At the r²SCAN on HSE06 geometries level, an oxygen monovacancy adjacent to a substitutional silver impurity at the zinc site (VO–AgZn) in B4 zinc oxide (charge +2, spin 1/2, about Cs symmetry, nucleus: O with 4 Zn at 1.90 to 2.08 Å, 3.02 Å from the atom with the most spin) shows a ¹⁷O nuclear quadrupole coupling e²Qq/h of -0.84 MHz and a spin-up minus spin-down electron count in the atom's Voronoi cell of 0.015 electrons.

According to r²SCAN on HSE06 geometries, a substitutional silicon impurity at the aluminum site adjacent to a substitutional carbon impurity at the aluminum site (SiAl–CAl) in sapphire (alumina) (charge +1, spin 1/2, about C3 symmetry, nucleus: O with 1 C at 1.39 Å and 3 Al at 1.97 to 2.17 Å, 1.39 Å from the atom with the most spin, mean of 3 alike) has a ¹⁷O nuclear quadrupole coupling e²Qq/h of -9.05 MHz and a spin-up minus spin-down electron count in the atom's Voronoi cell of 0.064 electrons.

At the r²SCAN on HSE06 geometries level, Rh on Ga's site in beta-Ga2O3 (space group C2/m) (charge +1, spin 1/2, on the Ga site with 6 O at a mean 2.00 Å, about Cs symmetry, nucleus: O with 3 Ga at 1.90 to 2.13 Å and 1 Rh at 1.98 Å, 1.98 Å from the atom with the most spin) (remark: the sign means little, as η is near 1) shows a ¹⁷O nuclear quadrupole coupling e²Qq/h of 3.43 MHz.

According to r²SCAN on HSE06 geometries, S on O's site next to Ta on Hf's site in monoclinic HfO2 (space group P21/c) (charge -1, spin 1, on the O site with 3 Hf at a mean 2.08 Å, about C1 symmetry, nucleus: O with 3 Hf at 2.13 to 2.18 Å and 1 Ta at 2.19 Å, 2.19 Å from the atom with the most spin) has a ¹⁷O nuclear quadrupole coupling e²Qq/h of 0.60 MHz and a spin-up minus spin-down electron count in the atom's Voronoi cell of 0.081 electrons.

According to r²SCAN on HSE06 geometries, a substitutional rhenium impurity at the magnesium site (ReMg) in periclase (magnesium oxide) (charge +3, spin 1, about D4h symmetry, nucleus: O with 6 Mg at 2.03 to 2.13 Å, 4.69 Å from the atom with the most spin, mean of 8 alike) has a ¹⁷O nuclear quadrupole coupling e²Qq/h of -0.19 MHz and a spin-up minus spin-down electron count in the atom's Voronoi cell of 0.001 electrons.

According to r²SCAN on HSE06 geometries, Al on Y's site next to N on O's site in cubic Y2O3 (space group Ia-3) (charge 0, spin 1/2, on the Y site with 6 O at a mean 2.28 Å, about C1 symmetry, nucleus: O with 4 Y at 2.23 to 2.34 Å, 3.14 Å from the atom with the most spin) has a ¹⁷O nuclear quadrupole coupling e²Qq/h of 0.88 MHz and a spin-up minus spin-down electron count in the atom's Voronoi cell of 0.022 electrons.

At the DFT-HSE06 level, a substitutional rhodium impurity at the hafnium site (RhHf) in HZO (space group Pc) (polar orthorhombic phase, Hf and Zr in alternate (001) planes, charge 0, spin 1/2, about C1 symmetry, nucleus: O with 1 Hf at 2.02 Å and 2 Zr at 2.02 to 2.13 Å, 2.81 Å from the atom with the most spin) (remark: the sign means little, as η is near 1) shows a ¹⁷O nuclear quadrupole coupling e²Qq/h of 0.75 MHz and a nuclear quadrupole coupling asymmetry η of 0.95.

According to r²SCAN on HSE06 geometries, Al on Si's site next to Al on Si's site in Si2N2O (space group Cmc21) (charge -1, spin 1/2, about C1 symmetry, nucleus: O with 2 Si at 1.62 to 1.63 Å, 2.71 Å from the atom with the most spin) has a ¹⁷O nuclear quadrupole coupling e²Qq/h of -4.97 MHz and a spin-up minus spin-down electron count in the atom's Voronoi cell of 0.028 electrons.